formation of ScCl2* and Cl* from ScCl3* on the Al/Sc-terminated Al3Sc(111) slab with C2H5 preadsorbed at a surface density of 5.2 nm⁻², 1.16 nm² cell / harmonic transition-state theory on rev-vdW-DF2 (remark: this method missed its lab check on clean surfaces' barriers; the saddle has no imaginary mode on a rigid slab; the layer rearranges into a higher form than its reference, and a lower one may exist; getting through the layer probably has a higher barrier; may be too fast, as any rise to the separated fragments isn't counted) / log10 of the forward rate constant in s⁻¹ (200 °C) 4.9 / log10 of the forward rate constant in s⁻¹ (300 °C) 6.1 / log10 of the forward rate constant in s⁻¹ (400 °C) 6.9 / log10 of the reaction probability per collision from the gas (300 °C, if the layer doesn't block it) -0.7
alpha-Al2O3 in R-3c, rhombohedral, Si on the Al site next to La on the Al site (SiAl–LaAl), charge +1 / r2SCAN (remark: such values missed their lab check, which had only other elements) / initial-state Al 2p binding-energy shift from the perfect crystal (mean over 3 atoms 3.0 Å from the defect's centre) 0.31 eV